| compound | symmetry | system | method | remark | orientationally averaged effective hole mass (harmonic average) [m_e] |
|---|---|---|---|---|---|
| Ca2HfSnO6 | Fm-3m | cell parameters taken from Sr2HfSnO6 | DFT (PBEsol) | doubtful | 1.201 |